First-principles data

crystal & symmetry & case & theory & remark & isotropic hyperfine coupling to arsenic-75 [MHz] & ⁷⁵As dipolar hyperfine coupling A_dip (A∥ = A_iso + 2A_dip) [MHz] \\
\hline
zinc-blende GaAs & F-43m & Se on As's site next to a vacancy of Ga, charge -1, spin 1/2, about Cs symmetry, nucleus: As with 4 Ga at 2.45 to 2.47 Å, 4.16 Å from the atom with the most spin, mean of 2 alike & DD-PBE0 on HSE06 geometries & probably depends on the cell's size; the isotropic part lacks core polarization & 5.56 & 8.87 \\